Computed values

tetragonal Co2GdSi2 [No. 139] was studied in DFT-r2SCAN, where its (ρλ)_max (worst transport axis) equals 22.4 ×10⁻¹⁶ Ω m². Within DFT-r2SCAN, orthorhombic PtBi3O7 [No. 20] is found to have a (ρλ)_max (worst transport axis) of 81.9 ×10⁻¹⁶ Ω m². orthorhombic Rh2PtZnO6 [No. 65] was studied in DFT-r2SCAN, where its (ρλ)_max (worst transport axis) equals 47.9 ×10⁻¹⁶ Ω m² and its spin polarisation of the current equals -9 %. orthorhombic InFe2La [No. 51] was studied in DFT-r2SCAN, where its (ρλ)_max (worst transport axis) equals 22.6 ×10⁻¹⁶ Ω m² and its spin polarisation of the current equals 53 %. Within DFT-r2SCAN, monoclinic Hf3ScMg2N6 [No. 12] is found to have a (ρλ)_max (worst transport axis) of 31.7 ×10⁻¹⁶ Ω m². Within DFT-r2SCAN, rhombohedral YLaPS [No. 160] is found to have a (ρλ)_max (worst transport axis) of 18.8 ×10⁻¹⁶ Ω m². hexagonal In3PtPu3Ge2 [No. 189] was studied in DFT-r2SCAN, where its (ρλ)_max (worst transport axis) equals 92.2 ×10⁻¹⁶ Ω m² and its spin polarisation of the current equals 45 %. Within DFT-r2SCAN, BiGaAsO6 [P-31c] is found to have a (ρλ)_max (worst transport axis) of 31.6 ×10⁻¹⁶ Ω m².